Formula; Space group; Case; Functional; E − E_ref (LDA, ref: lower-energy structure in the trial report) [meV atom⁻¹]
HfZrN2; R-3m; compare: structure; LDA against the same structure relaxed again; 25